Cr$_2$SeSBr$_2$ (Pmm2) / r2SCAN+rVV10 / volume 23 Å³/atom
rubidium hafnium chloride (P$\bar{3}$m1) / r2SCAN+rVV10 / crystal density 3.76 g/cm3 / energy relative to competing phases 8 meV per atom / atomization energy per atom 4.16 eV atom⁻¹
Rh$_3$Tl$_2$Pb (P6/mmm) / GGA-PBEsol / formation energy 0.0 eV atom⁻¹
Na9H4F5 (P2/m) / HSE06+D3 / theoretical minimum direct band gap 5.72 eV / crystal density 2.34 g/cm3 / energy relative to competing phases 5 meV per atom
NaCuTa$_2$N$_4$ (P$\bar{3}$m1) / r²SCAN / crystal density 8.64 g/cm3 / energy relative to competing phases 75 meV per atom / atomization energy per atom 5.91 eV atom⁻¹
Li5Pd4 (P-3m1) / r²SCAN / smallest principal plasma frequency 4.68 eV / largest principal value of the plasma frequency tensor 5.98 eV / √⟨v_F²⟩ 7.21 10⁵ m/s / ρ × λ 14.0 10⁻¹⁶ Ω m² / resistivity–mean free path product along the most favorable axis 10.4 10⁻¹⁶ Ω m² / ρλ along the worst axis 17.0 10⁻¹⁶ Ω m²
LuNiAs (F$\bar{4}$3m) / r2SCAN, of the electrons alone, at long wavelengths / birefringence 0.000 / optical index n 4.050
Rh$_3$PtPbSb$_3$ (P3m1) / GGA-PBEsol / crystal density 11.44 g/cm3 / total DOS at the Fermi energy 0.52 per eV per atom
Pd$_3$Bi$_2$S$_2$ (C2/m) / r2SCAN+rVV10 / spin polarization of the current (negative for minority spin) 0.0 % / √⟨v_F²⟩ 6.05 10⁵ m/s / smallest principal plasma frequency 2.88 eV / ρ × λ 24.9 10⁻¹⁶ Ω m² / resistivity–mean free path product along the most favorable axis 19.1 10⁻¹⁶ Ω m² / ρλ along the worst axis 37.6 10⁻¹⁶ Ω m²
Mg$_3$ScO$_3$N (P4/mmm) / a calculation of effective masses (r2SCAN on HSE06's structure, without spin-orbit coupling) / ⟨m$_h$*⟩ 0.37 mₑ / electron density-of-states effective mass 0.94 mₑ / electron effective mass in the lightest direction 0.19 mₑ / interband spacing to the next-higher band at the electron band edge 1.97 eV / valence-band DOS effective mass 1.74 mₑ / smallest principal effective mass of holes 0.24 mₑ
β-lithium metatitanate (C2/c) / r2SCAN+rVV10 / theoretical energy gap 3.5 eV
Cu$_2$MgTe$_2$ (P$\bar{3}$m1) / GGA-PBE / crystal density 6.06 g/cm3 / energy relative to competing phases 103 meV per atom / atomization energy per atom 2.95 eV atom⁻¹
PrRh2IrB2 (P6/mmm) / r2SCAN+rVV10, from the Fermi surface / average unscreened plasma frequency 4.78 eV
Na$_4$MgGe (P4/nmm) / r²SCAN / total magnetic moment per atom 0.0 μ_B/atom
CaNiAsH$_2$ (P$\bar{6}$m2) / r²SCAN / ρ(300 K) 18 μΩ-cm
CuMo3Te3 (P63/m) / r2SCAN+rVV10 / total magnetic moment per atom 0.0 μ_B/atom
Cu$_2$HfTe$_3$ (C2/m) / HSE / theoretical minimum direct band gap 0.79 eV
CaHgSn$_2$O$_6$ (Pmc2$_1$), temperature: 300 / Boltzmann equation in PET-MAD, on a structure that the potential relaxed and DFT didn't / mean phonon thermal conductivity κ$_{ph}$ at 300 K from the Peierls-Boltzmann equation with a learned interatomic potential 2.96 W m-1 K-1 / largest eigenvalue of the κ$_l$ tensor at 300 K (MLIP + BTE) 3.28 W m-1 K-1 / smallest eigenvalue of κ$_{lat}$ (ML potential, phonon BTE, T = 300 K) 2.72 W m-1 K-1 / κ$_{ph}$ anisotropy ratio (max/min, 300 K, MLFF + BTE) 1.21 / isotropic average of κ$_l$ at 300 K in the absence of isotopic disorder (MLFF-based Boltzmann transport calculation) 2.98 W m-1 K-1 / phonon ⟨Γ/ω⟩ at 300 K (MLIP, BTE) 2.3 %
NaAgSc$_2$O$_4$ (P$\bar{3}$m1) / HSE / theoretical energy gap 4.2 eV
BaZrTeO6 (P312) / r²SCAN / formation energy -2.5 eV atom⁻¹
Tc$_5$ZnGa$_3$Si$_6$ (C2) / r²SCAN / crystal density 7.78 g/cm3 / energy relative to competing phases 8 meV per atom / atomization energy per atom 5.11 eV atom⁻¹
hafnium nitride iodide (Pmmn) / a fit to the RPA's screening (on r2SCAN's bands) / screening parameter 1.26 Å⁻¹
BiIrTe (P2$_1$3) / r²SCAN / formation energy -0.3 eV atom⁻¹
BaPbSn$_2$O$_6$ (Imm2) / HSE / formation energy -1.8 eV atom⁻¹